Computed values

Calculations on triethylaluminium adsorbed on a full inhibitor layer of (dimethylamino)trimethylsilane (bound by SiMe3(NMe2) → SiC5H14N* + ½ H2; 2.0 per nm²), less one molecule per cell, on clean (110) surface of tungsten (1.48 nm² supercell) with rev-vdW-DF2//r2SCAN+rVV10 (remark: not checked against measurements) yield a molecular ΔE_ads (negative for binding) of -2.25 eV.